Calculated properties

r²SCAN+rVV10 shifted to the HSE06 gap gives CrSnS3 in R-3 a long-wavelength limit of the optical refractive index n_∞ of 3.11, a high-frequency relative permittivity of 9.68, an index of refraction at 589 nm of 3.75, an optical birefringence (λ → ∞) of 0.048, a Δn(589 nm) of 0.188 and a threshold energy for direct absorption of 1 per micrometer of 1.54 eV. r²SCAN predicts that Zr3Au4Al2 in C2/m has a worst-axis ρ_0λ of 27.6 ×10⁻¹⁶ Ω m² and a transport spin polarisation of 2 %. r²SCAN predicts that Sc5CdZn4 in P4/mmm has a N(E_F) of 0.78 per eV per atom. r²SCAN+rVV10 predicts that Sn4AsTe2S in P2/m (remark: metallic, and in good metals electrons carry most of the heat) has a bulk-to-shear modulus ratio of 2.14, a v_l of 3.79 km s⁻¹, a shear wave velocity of 2.03 km s⁻¹, a Debye sound velocity v_D of 2.27 km s⁻¹, a Debye characteristic temperature of 225 K and a lower limit of lattice thermal conductivity of 0.48 W m⁻¹ K⁻¹.